DFT results

crystal  space group  method  result
Hf3Zr3In2  Pmmm  r²SCAN  states at Fermi level with spin-orbit coupling 0.77 per eV per atom
RuIn3  #136  r²SCAN  elastic constant (C11) 165 GPa; elastic constant (C12) 63.9 GPa; elastic constant (C13) 69.1 GPa; elastic constant (C33) 122 GPa; elastic constant (C44) 65.8 GPa; elastic constant (C66) 63.1 GPa
copper indium sulfide (CuInS2)  #160  r²SCAN  quadrupole coupling size (In) 39.0 MHz; highest NQR line (In) 6.50 MHz
SrSn2F6  #15  r²SCAN  density 4.85 g/cm³
Sc2(SO4)3  R-3c  r²SCAN  gap slope with pressure 45.3 meV/GPa; calculated gap slope with log volume -2.02 eV; calculated least direct gap slope with log volume -2.31 eV; hydrostatic bulk modulus 44.7 GPa
TaNi5Zn2  #139  r²SCAN  interband ε2 (3 eV) 18; interband ε2 (5 eV) 8.0
K2GaTiCl6  #2  r2SCAN+U+rVV10 shifted to the HSE06 gap  onset of direct absorption at 1 per μm 3.14 eV; calculated onset above band gap 0.40 eV; onset of direct absorption at 10 per μm 3.27 eV; direct absorption at 589 nm 0.00 per μm; efficiency of an ideal solar cell 0.5 μm thick by direct absorption 3.7 %
Zr3NbFe4  #123  r²SCAN  field gradient Vzz (Nb) -2.44 ×10²¹ V/m²; field gradient's asymmetry (Nb) 0.41; quadrupole coupling size (Nb) 18.8 MHz; highest NQR line (Nb) 3.10 MHz